Calculated properties

* Ga1 Se1, two-dimensional crystal: HSE06@PBE calculated band gap 3.0 eV
* Al1 O4 Ta1 (Pc): HSE06@PBE calculated band gap 5.2 eV